Computed values

Within r²SCAN with HSE06 band edges, a silicon-on-aluminum substitution in w-AlN (μi = μi(pure element) for every species) (remark: not checked against measurements) is found to have a formation energy ΔEf with the Fermi level at the center of the bandgap of 0.71 eV and a favored charge state for the Fermi level at the gap center of 1 e.

Within rev-vdW-DF2//r²SCAN+rVV10, CH4 adsorbed on hydroxylated hexagonal La2O3(0001), with 10.0 OH per nm² (coverage 0.83 per nm², intact) (remark: not checked against measurements; one of several forms of this termination; the surface is metastable, as it has a lower form) is found to have an adsorption energy (negative if bound) of -0.17 eV.

the removal of one hydrogen atom from an isolated SiH2(OH) molecule to leave SiH(OH) was studied in PBE0-D3(BJ)//ωB97X-D3(BJ) (remark: not checked against measurements), where its bond strength (BDE, 0 K) equals 2.45 eV.

Within r²SCAN-D4/SMD//B3LYP-D4, acid hydrolysis of the Si–N bond in the silicon nitride cluster model Si(OH)3-NHSi(OH)3 by H3O⁺ in aqueous solution (associative attack at 1 molar etchant, with 3 more water molecules included explicitly) (remark: this method missed its lab check; ωB97M-V's Si-N barriers are far below those from measured etch rates) is found to have an effective activation Gibbs energy at 25 °C (maximum rise above the lowest preceding minimum, reactants included) of 37.2 kJ mol⁻¹ and a common logarithm of the transition-state theory (TST) rate per bond per second in 1 molar etchant at 25 °C of 6.3.

Within harmonic transition-state theory on rev-vdW-DF2, RuCl(CO)* → Ru(CO)* + Cl* on the Al-terminated RuAl(100) surface (remark: this method missed its lab check on barriers) is found to have a log10 k_fwd (s⁻¹) at 200 °C of 9.1, a log10 k_fwd (s⁻¹) at 300 °C of 9.8, a log10 k_fwd (s⁻¹) at 400 °C of 10.2 and a log10 of the reverse reaction rate per site in s⁻¹ at unit coverages and 300 °C of 8.2.

Within transition-state theory on rev-vdW-DF2//r²SCAN+rVV10, the etch step (*O)3SiF + HF(g) + H2O(g) → (*O)2SiF2 + *OH + H2O(g) (HF breaking the Si-O back bond, with H2O as the proton's relay) on a-SiO2 slab carrying 1.4 free OH per nm² of surface (cleavage of the 1.66 Å bond of the Si initially coordinated by F at 1.58 Å and O at 1.62, 1.64 and 1.66 Å, cell area 1.45 nm²) (remark: r2SCAN+rVV10 missed its lab check on barriers; a lower adsorbed state, with the proton already passed, may exist; one patch of a glass that a learned potential made; one site of one small amorphous model; the surface is metastable, as it has a lower form) is found to have a log₁₀ of the surface reaction rate constant k (s⁻¹) from the adsorbed state at 25 °C of 6.0, a log₁₀ of the surface reaction rate constant k (s⁻¹) from the adsorbed state at 250 °C of 8.6 and a log₁₀ of the surface reaction rate constant k (s⁻¹) from the adsorbed state at 600 °C of 9.9.

Within r²SCAN, N_O in amorphous In-Ga oxide (In:Ga = 3:1) (O site originally coordinated by Ga (1.85 Å) and three In (2.17, 2.31, 2.32 Å), EF at the CBM, referenced to ½N2 and ½O2) (remark: a learned potential made the glass; not checked against measurements, and a related check on crystals missed; a single hole may be bound too weakly; one site in one model; includes a lasting rearrangement of the glass) is found to have a defect formation energy E^f[X^q] for q = 0 of 4.62 eV.

N on O's site in amorphous In-Ga-Zn oxide (In:Ga:Zn = 2:1:2) (at an O site originally bonded to Ga at 1.90 Å, Zn at 2.05 Å, Zn at 2.05 Å, Zn at 2.05 Å) was studied in HSE06 (remark: a learned potential made the glass; not checked against measurements, and a related check on crystals missed; the RPA puts such levels lower in energy; one site in one model), where its transition level (1+/1−) below Ec equals 0.09 eV.

The reaction Mo(CO)6 → Mo(CO)5* + CO on β-Si3N4(0001) slab with surface densities of 6.0 nm⁻² for Cl and 6.0 nm⁻² for NH (1.50 nm² periodic slab model) was studied in ωB97M-V//r²SCAN+rVV10 (remark: r2SCAN+rVV10 missed its lab check on barriers), where its activation barrier from the adsorbed state equals 1.45 eV and its transition-state energy relative to the separated reactants equals 1.02 eV.

Within r²SCAN+rVV10, anatase TiO2:Ba (1 Ba replacing Ti, 1 O vacancy, 12-formula-unit cell) (lowest in energy of the arrangements tried, cell shape and volume relaxed, space group P1) (remark: not checked against measurements; the anatase cell is partly reconstructed) is found to have a Ba-site ECoN of 5.8, a largest Ba displacement magnitude u_max from ideal positions of 0.63 Å and a largest O displacement magnitude u_max from ideal positions of 1.14 Å.

Within a collision-limit estimate on ωB97M(2)//PBE0-D3(BJ) with Lindemann falloff, the gas-phase reaction MoOBr2 → MoOBr + Br (remark: not checked against measurements) is found to have a log₁₀ kub (s⁻¹), upper bound at T = 300 °C and p(N2) = 100 Pa of -20.4.

the dissociation of SiH3N(C(CH3)(NCH3))(CH3)* into Me-amd* and SiH3* on Si-terminated CoSi2(111) (Me-amd: N,N'-dimethylacetamidinate) was studied in harmonic transition-state theory on r²SCAN+rVV10//rev-vdW-DF2 (remark: the same calculation in rev-vdW-DF2 missed its lab check on barriers), where its log10 k_fwd (s⁻¹) at 200 °C equals 5.2, its log10 k_fwd (s⁻¹) at 300 °C equals 6.3, its log10 k_fwd (s⁻¹) at 400 °C equals 7.2, its log10 of the reverse reaction rate per site in s⁻¹ at unit coverages and 300 °C equals -5.4 and its log10 of the reactive sticking probability at 300 °C equals -2.5.

The etch step *Pt + *Cl → PtCl(g) (the Pt is an adatom, and takes Cl from the terrace) on Pt(111) whose terrace holds 0.9 Cl atoms per nm² (in-plane supercell area: 1.07 nm2) was studied in RPBE//r²SCAN+rVV10 (remark: not checked against measurements; its electronic state is in doubt; the open-shell product is less sure), where its ΔEr for forming the separated products equals 2.36 eV, its desorption energy of the volatile product equals 2.94 eV and its E_des (from the most stable adsorbed form found) equals 3.48 eV.

the reaction H2O2 + Zr(OH)3(OZr(OH)3) → Zr(OH)3(OOH) + Zr(OH)4 in aqueous solution (undissociated species, c = 1 mol/L, pure H2O as implicit solvent only) was studied in LC-ωPBE-D3(BJ)/SMD//B3LYP-D4 (remark: checked against only a few measurements), where its ΔG at 25 °C equals 5.1 kJ mol⁻¹.

An O atom (bonded to 1 In and 3 Zn; 3.06 Å from the defect) at an O vacancy holding one H (charge -1; as H on metal; the missing O was bonded to 4 Zn; nearest metals Zn at 1.5 Å, Zn at 1.7 Å, In at 2.1 Å, Zn at 2.7 Å and Zn at 3.3 Å) in amorphous In-Ga-Zn oxide (In:Ga:Zn = 1:1:4) was studied in HSE06 on r²SCAN geometries (remark: such values missed their lab check; a learned potential made the glass; it may ionize in a larger cell; metals trap two of the electrons, and in HSE06 such forms are almost never as stable as charge +1), where its C_Q (e²qQ/h) of ¹⁷O equals 3.03 MHz.

Within optB88-vdW//rev-vdW-DF2, CH2C(O)O* dissociation to CHC(O)O* + H* at the (111) surface of rhodium (remark: not checked against measurements) is found to have a ΔrE for separately adsorbed species of 0.34 eV.

Within r²SCAN+rVV10, tetragonal (P42/nmc) ZrO2 doped with 37.5 at.% Ti (cation basis) (0 GPa, Zr20Ti12O64 quasirandom supercell, single configuration) (remark: not checked against measurements; the tetragonal cell is distorted, and is tetragonal only on average) is found to have a mean optical dielectric constant of 5.57.

Within DD-r²SCAN, a carbon divacancy in 4H-SiC (lowest-energy configuration for each charge state) (remark: not checked against measurements) is found to have an algebraically smallest eigenvalue of Pij, the elastic dipole tensor, in the 0 charge state (positive if the crystal expands) of -24.3 eV, an intermediate eigenvalue of the elastic dipole tensor in charge state 0 (positive for lattice expansion) of 4.3 eV and a largest eigenvalue of the defect force-dipole tensor at charge 0 (positive when the defect expands the lattice) of 11.8 eV.

Within GGA-PBEsol, wurtzite AlN with Ca on 12.5% of the cation sites and Ge on 12.5% of the cation sites (stress-free, one quasi-random Al36Ca6Ge6N48 cell) (remark: the same calculation in r2SCAN+rVV10 missed its lab check) is found to have a high-frequency dielectric constant perpendicular to the c axis of 4.99 and an out-of-plane optical dielectric constant (parallel to c) of 5.16.

Re diffusion along the Σ5(210)[001] STGB in fcc Ir was studied in RPBE (remark: the same calculation in r2SCAN missed its lab check), where its diffusion activation energy along [001], including any defect formation equals 3.00 eV and its diffusion activation energy along [1-20], including any defect formation equals 3.05 eV.

BaPd2P4 (I4/mmm) (r2SCAN structure) was studied in GGA-PBEsol, where its ballistic conductance per unit area across the (001) plane equals 0.209 ×10¹⁵ S/m², its ballistic conductance per unit area across the (100) plane equals 0.265 ×10¹⁵ S/m², its ballistic conductance per unit area across the (110) plane equals 0.280 ×10¹⁵ S/m², its ballistic conductance per unit area across the (101) plane equals 0.248 ×10¹⁵ S/m² and its ballistic conductance per unit area across the (111) plane equals 0.259 ×10¹⁵ S/m².

Within scalar-relativistic LDA, a free pair of neutral rhodium and gold atoms (b = 0 trajectory on the lowest electronic state found, as a function of relative translational energy) (remark: not checked against measurements) is found to have a minimum approach distance at an energy of 1 eV of 1.875 Å, a minimum approach distance at an energy of 3 eV of 1.807 Å, a minimum approach distance at an energy of 10 eV of 1.660 Å, a minimum approach distance at an energy of 30 eV of 1.465 Å, a minimum approach distance at an energy of 100 eV of 1.211 Å and a minimum approach distance at an energy of 300 eV of 0.974 Å.

Within RPBE//rev-vdW-DF2, the reaction CH2NC* → CH2* + CN* on Al/Ir-terminated IrAl(110) (remark: not checked against measurements) is found to have a ΔrE for separately adsorbed species of 0.06 eV.

Within ωB97X-D3(BJ), gaseous Ru(OAc)⁺ (triplet, cation of: (acetato)ruthenium) is found to have a charge on the Ru atom from Hirshfeld population analysis (HPA) of 0.91 e, a Hirshfeld charge on the acetato ligand of 0.10 e, a spin population (Hirshfeld) of the ruthenium atom of 1.93 and a Hirshfeld spin population on the acetato ligand of 0.07.